Computed values

| formula | system | functional | remark | C_Q(⁷¹Ga) [MHz] |
|---|---|---|---|---|
| a-InGaZnO4 (cooling rate 270 K/ps) | Ga atom (bonded to 4 O at 1.83 to 1.91 Å) (the lower in coupling of 2 such), defect-free quenched configuration #7 | r2SCAN with semicore states | such values missed their lab check; a learned potential made the glass | 19.8 |